First-principles data

The removal of one surface atom as SiF4(g) on α-quartz SiO2(10-10) with 7.6 vicinal silanols per nm², after adsorbing 6.1 HF per nm² (in-plane supercell area: 1.31 nm2) was studied in HSE06//r2SCAN+rVV10 (remark: not checked against measurements; an upper bound), where its E_removal (easiest site found, any ligands from the surface) equals 2.07 eV. a free-standing (100) slab of polar orthorhombic (Pca21) Hf₀.₅Zr₀.₅O₂ with 6 cation layers (polar axis c, Hf and Zr in alternate planes, 1×2 cell, bare, doped with 1 N for O and 1 F for O per 51 Å² cell, dopants in the second cation layer at the face with the lower vacuum level before doping) was studied in LDA on r2SCAN+rVV10 geometries (remark: the same calculation in r2SCAN+rVV10 missed its lab check; the doped film is only metastable; the doped film is only metastable with the dopants in the middle), where its energy change on dopant segregation from the middle of the slab (negative if energetically preferred) equals -0.107 eV per N.